First-principles data

Mg2Cd2STe2Se [Amm2] | DFT-PBEsol | volume per atom: 29.3 Å^3/atom
NiTiGe [Pnma], biaxially strained by +1.5% in the (001) plane | PET-OMat-S+D3(BJ) (machine-learned potential) | lowest ω_opt(Γ) (< 0 if imaginary): 105.3 cm⁻¹
NdCsO2 [R-3m] | DFT-PBEsol | D_calc: 6.692 g/cm3 | mean distance to the closest neighbouring atom: 2.549 Å | lattice parameter a: 3.615 Å | c lattice constant: 20.33 Å | O-site bond length averaged over the 3 nearest neighbours: 2.374 Å [measured: NdCsO2 (β-RbScO2 type, P-6m2): density 6.28 g/cm³ (powder)]
InTiY2N [P4/mmm], fixed Y2HfInN cell | DFT (r2SCAN) | ρ × λ (directional average): 36.52 10⁻¹⁶ Ω m² | basal-plane resistivity scaling figure of merit (ρ_0λ): 43.92 10⁻¹⁶ Ω m² | ρ_0λ along c: 27.32 10⁻¹⁶ Ω m²